DFT results

anatase titanium dioxide, +2% equibiaxial strain in (001), other strain components zero / GFN1-xTB (tight binding) / energy relative to the unstrained cell: 8.586 meV/atom / mean in-plane stress, positive in tension: 6.354 GPa
ordered Na$_{0.5}$Li$_{0.5}$LaHf$_{2}$O$_{6}$ in P1 / GGA-PBEsol / calculated band gap: 3.8 eV